r2SCAN predicts that the (100) surface of ZnInNO (space group Pca21) (14.7 Å film) has an IP of 5.51 eV.
PBEsol predicts that a neutral palladium-on-rhodium antisite defect in tetragonal Ca4RhPd3 (space group P4/mmm) (32-atom simulation cell, with respect to the elemental phases) has a defect formation enthalpy ΔHf of -0.79 eV.
r2SCAN predicts that a neutral titanium-on-zinc antisite defect in orthorhombic Zr4TiZn (space group Cmmm) (simulation box of 36 atoms) has an average outward relaxation of the first-neighbor shell around the defect of -0.026 Å and a max. displacement of host atoms of 0.163 Å.
MACE-MPA-0 (machine-learned potential) gives silicon-site nickel (next to 3 Co, 3 Mo, 1 Ru and 3 Si) in trigonal Mo3RuCo2Si3 (space group P3m1) (substitution level 1/12) a ΔE_sub of 0.96 eV.
HSE06 gives a neutral platinum-on-palladium antisite defect in tetragonal ScPtPd2 (space group P4/mmm) (simulation box of 32 atoms) a density of electronic states g(E) within roughly 0.4 eV on either side of the Fermi level of 0.477 states/eV per atom.
vdW-DF3-opt2 gives titanium-site molybdenum (next to 6 Al and 6 Ti) in orthorhombic TiAl (space group Pmma) (substitution level 1/16) a density of electronic states g(E) within roughly 0.4 eV on either side of the Fermi level of 0.951 states/eV per atom.
r2SCAN predicts that Ca substituting for Ba in BaHOI (space group Pnma) (1 in 8) has a unit-cell parameter a of 8.025 Å, a lattice constant b of 4.446 Å, a lattice parameter c of 11.15 Å, an average bond length at the dopant site (3 nearest neighbors) of 2.283 Å and a relative change in mean atomic volume of -2.239 %.
r²SCAN+D3(BJ) gives gallium-site rhodium in tetragonal Ga2S2Te (space group I41md) (substitution level 1/16) (remark: doubtful: it includes the strain energy of another functional's geometry) a ΔE_sub of 2.40 eV.
r2SCAN predicts that the (100) surface of Ag4Cu (space group I4/m) (9.5 Å film) (remark: doubtful) has a density of electronic states g(E) within roughly 0.2 eV on either side of the Fermi level of 0.258 states/eV per atom.
LDA gives an isolated sheet of gray As (3-layer slab) (remark: doubtful) a WF of 4.61 eV. In the lab, As (R-3m) shows a work function of 3.75 eV (photoelectric).
PBEsol gives the (10-10) surface of PdNiCu2 (space group R-3m) (5.2 Å film) a magnetic moment per atom of 0.13 μB/atom.
PBEsol gives manganese-site copper (site 2 of 4) in trigonal Nb3WMn8 (space group P3m1) (substitution level 1/24) (remark: doubtful: the cells may differ in a second way, such as a distortion that only some of them made, so their differences needn't come from the stated change) a ΔE_sub of 0.59 eV.
SevenNet-l3i5 (machine-learned potential) gives Zn5CdSnO8 (space group Immm) an atomic volume of 11.7 Å³ per atom.
rMS-RPBEl gives a neutral indium-on-gallium antisite defect (next to 3 As and 1 P) in monoclinic In3Ga2P2As3 (space group Cm) (30-atom simulation cell, with respect to the elemental phases) (remark: doubtful: it includes the strain energy of another functional's geometry) a defect formation enthalpy ΔHf of 0.38 eV.
r2SCAN predicts that a neutral aluminum vacancy in tetragonal MgPt2Al (space group P4/mmm) (simulation box of 32 atoms) has an average outward relaxation of the first-neighbor shell around the defect of -0.033 Å and a max. displacement of host atoms of 0.092 Å.
r2SCAN predicts that the (001) surface of Sr2Sc2O5 (space group C2/m) (11.1 Å film) (remark: doubtful: the cells may differ in a second way, such as a distortion that only some of them made, so their differences needn't come from the stated change) has a surface energy per unit area of 1.08 J/m^2.
PBEsol predicts that the (110) surface of Pd2AuZn (space group Fm-3m) (6.6 Å film) has a density of electronic states g(E) within roughly 0.2 eV on either side of the Fermi level of 0.304 states/eV per atom.
PBEsol+SOC gives Cr substituting for V in Ta2VSi2 (space group P4/mbm) (1 in 6) a magnitude of the largest atomic orbital magnetic moment of 0.078 μB.
PBEsol predicts that orthorhombic TiVO4 (space group C2221) has a lowest optical-branch frequency at the BZ center (negative for an imaginary mode) of -31.88 cm^-1.
PBEsol gives tetragonal UBiTe (space group P4/nmm) an atomic volume of 28.1 Å³ per atom.
LAK predicts that the (010) face of monoclinic Pb3S2Te (space group C2/c) (13.0 Å slab) has an electron affinity of 3.52 eV.
r2SCAN predicts that a neutral silicon vacancy (site 7 of 7) in triclinic Si7Ge3Sn4 (space group P1) (simulation box of 28 atoms) (remark: doubtful: the result may have an error that comes from the set-up or the analysis) has an average outward relaxation of the first-neighbor shell around the defect of -0.599 Å.
rVV10 predicts that an isolated sheet of monoclinic NbWS2Se2 (space group C2/m) (1L) (remark: doubtful) has a WF of 5.72 eV.
PBEsol gives orthorhombic ScCoP (space group Pnma) a density of electronic states g(E) within roughly 0.4 eV on either side of the Fermi level of 0.686 states/eV per atom.
r²SCAN+rVV10 gives the (110) face of tetragonal La5NS4 (space group I4/mmm) (5.7 Å slab) a density of electronic states g(E) within roughly 0.2 eV on either side of the Fermi level of 0.431 states/eV per atom.
LDA predicts that orthorhombic In2AlN2As (space group Imm2) has a density of electronic states g(E) within roughly 0.2 eV on either side of the Fermi level of 0.044 states/eV per atom.
LDA gives the (110) face of monoclinic Ag2Cu3Al (space group P2/m) (9.4 Å slab) a WF of 4.82 eV.
HSE06 gives molybdenum-site indium in rhombohedral MgMoF6 (space group R-3) (substitution level 1/4) a net magnetic moment of the simulation cell (spin only) of 5 μB and a highest spin moment of any atom of 1.456 μB.
r2SCAN predicts that a thin film exposing the (100) face of Pt4In (roughly 9 Å in thickness, a {310} face of the cubic parent, outermost platinum substituted with palladium) has a density of electronic states g(E) within roughly 0.2 eV on either side of the Fermi level of 0.752 states/eV per atom.
HSE06 gives monoclinic Cs6Ag3AuI2 (space group C2) an atomic volume of 58.7 Å³ per atom.
N12 gives the (110) face of cubic Sc2ZnGa (space group Fm-3m) (7.0 Å slab) a WF of 3.65 eV.
MS0 predicts that Y substituting for In in Ti3InN (space group Pm-3m) (1 in 8) has a theoretical E_gap (HOMO-LUMO) of 0.000 eV.